DFT results

| formula | symmetry | theory | result |
|---|---|---|---|
| Ba3Mn2S7 | I4/mmm | r2SCAN meta-GGA | n(Ba 5p) per atom summed over filled states 6.0; centroid of the occupied Ba 5p PDOS (EF = 0) -12.05 eV; n(Mn 3d) per atom summed over filled states 5.3; centroid of the occupied Mn 3d PDOS (EF = 0) -3.25 eV; n(S 3p) per atom summed over filled states 5.0; centroid of the occupied S 3p PDOS (EF = 0) -2.15 eV |
| ScZr3Al2 | Pnma, No. 62 | r2SCAN meta-GGA | n(Sc 3d) per atom summed over filled states 1.8; centroid of the occupied Sc 3d PDOS (EF = 0) -1.21 eV; n(Zr 4d) per atom summed over filled states 3.1; centroid of the occupied Zr 4d PDOS (EF = 0) -1.41 eV; n(Al 3p) per atom summed over filled states 2.3; centroid of the occupied Al 3p PDOS (EF = 0) -2.29 eV |